Calculated properties

[r2SCAN] CaScAuSn [F-43m, #216]: electronic density of states N(E_F) with SO coupling = 0.45 per eV per atom
[r2SCAN] LaAgC [C2/m, #12]: nearest-neighbour C–C distance = 1.33 Å, La–C nearest-neighbor distance = 2.58 Å, nearest-neighbour Ag–Ag distance = 2.65 Å
[r2SCAN+rVV10 shifted to the HSE06 gap] ZnS2O6Cl2 [P-3, #147]: photon energy at which the direct absorption coefficient reaches 1 μm⁻¹ = 6.43 eV, calculated excess of the optical onset over the energy gap = 0.29 eV, photon energy at which the direct absorption coefficient reaches 10 μm⁻¹ = 6.91 eV, α_dir(589 nm) = 0.00 per μm, limiting efficiency of a 0.5-micrometre-thick solar cell based on the direct absorption spectrum = 0.0 %
[r2SCAN] La2Au4Al3Si [P-4m2, #115]: density of electronic states at ε_F = 0.51 per eV per atom
[r2SCAN+rVV10] C14H12CdN4O5S2 [C2/c]: hull distance = 228 meV per atom, cohesive energy per atom = 4.95 eV atom⁻¹, ρ = 1.91 g cm⁻³
[r2SCAN] Ni2IrZnB [P4/mmm], 193Ir Mössbauer spectrum: δ(Ir) relative to metallic Ir = -0.50 mm/s
[r2SCAN] CrCoNi14 [Amm2]: Co–Ni nearest-neighbor distance = 2.44 Å, nearest-neighbour Ni–Ni distance = 2.46 Å, Cr–Ni nearest-neighbor distance = 2.47 Å
[r2SCAN+SOC] C24H14N2 [P21]: SOC-induced valence-band spin splitting = 0.00 meV, spin-orbit-induced spin splitting in the conduction band = 0.00 meV
[r2SCAN+SOC] ordered Mg0.5Cd0.5Te [Pm, #6]: r2SCAN band gap with spin-orbit coupling = 1.53 eV
[r2SCAN] Ba2SrTcO6 [P21/c, #14]: resistivity–mean free path product along the worst axis = 587 ×10⁻¹⁶ Ω m², transport spin polarisation = 100 %
[r2SCAN] Hf6ON2 [P-31m, #162]: volume = 15.3 Å^3/atom
[r2SCAN] Hf6BAs2 [P-62m]: average Bader volume per Hf atom = 16.5 Å³, average Bader volume per B atom = 15.3 Å³, average Bader volume per As atom = 23.3 Å³
[r2SCAN] Ba2ZrIrO6 [Fm-3m, #225]: number of 2p electrons per oxygen atom in filled states = 5.0, O 2p-band center vs. E_F (occupied states) = -3.81 eV
[r2SCAN] V2AuAl [P4/mmm, #123]: density of electronic states at ε_F = 0.37 per eV per atom
[r2SCAN] VNiPt [Pmmm, #47]: V 3d partial density of states at the Fermi level per eV per V atom = 1.12, Ni 3d partial density of states at the Fermi level per eV per Ni atom = 0.65, Pt 5d partial density of states at the Fermi level per eV per Pt atom = 0.26
[r2SCAN] Sc4Ni2RhCu [R-3m, #166]: density of electronic states at ε_F = 0.57 per eV per atom
[r2SCAN] CuAgAu [P21/m, #11]: plasma energy ħω_p = 7.24 eV, square root of the mean-square Fermi velocity = 10.4 ×10⁵ m/s, product of resistivity and mean free path = 10.3 ×10⁻¹⁶ Ω m², lowest Drude plasma frequency = 6.54 eV, Drude plasma energy (maximum over directions) = 7.61 eV, ρ × λ (best axis) = 8.56 ×10⁻¹⁶ Ω m²
[r2SCAN] RhPdZnAl [P4mm, #99]: elastic stiffness constant C11 = 247 GPa, elastic stiffness constant C12 = 164 GPa, elastic stiffness constant C13 = 150 GPa, elastic stiffness constant C33 = 243 GPa, elastic stiffness constant C44 = 100 GPa, elastic stiffness constant C66 = 105 GPa
[HSE06] PaTaVO6 [P-31c, #163]: maximum absolute local magnetic moment on V (atomic-sphere integration) = 2.34 μ_B
[r2SCAN] Cu6Ga [R-3]: ε_2^inter(3 eV) = 6.1, ε_2^inter(5 eV) = 7.8
[r2SCAN+rVV10] ordered SnTe0.2Se0.8 [C2/m, #12]: Te 5p-band center vs. E_F (occupied states) = -3.41 eV, number of 4p electrons per selenium atom in filled states = 4.5, Se 4p-band center vs. E_F (occupied states) = -3.66 eV
[r2SCAN] Y3HfCo8 [R3m, #160]: Y 4d partial density of states at the Fermi level per eV per Y atom = 0.37, Hf 5d partial density of states at the Fermi level per eV per Hf atom = 0.61, Co 3d partial density of states at the Fermi level per eV per Co atom = 0.68
[r2SCAN] SrCa2LaCu [P4/mmm, #123]: B_0 = 24 GPa
[r2SCAN] Sc4SnCBi [Cmcm, #63]: density of electronic states at ε_F = 0.71 per eV per atom